Simulation summary

Q: What does DFT-PBEsol give for a substitutional Pt impurity at the Mo site (PtMo) in tetragonal MoSi₂ (I4/mmm, tetragonal) (remark: not checked against measurements)?
A: The relative formation energy of Pt (most stable site = 0) under extreme Mo-rich conditions, at which a native defect forms at no energy cost is 3.48 eV, the relative formation energy of Pt (most stable site = 0) under extreme Si-rich conditions, at which a native defect forms at no energy cost is 0.00 eV and the defect formation energy relative to the lowest-energy Pt site, with chemical potentials halfway between their extremes is 0.00 eV.